Computed values

Q: What does PBE0-D3(BJ)//ωB97X-D3(BJ) give for the gas-phase dissociation NH2OH → H2NO + H (parent molecule: hydroxylamine) (remark: not checked against measurements)?
A: The bond dissociation energy at 0 K is 2.95 eV.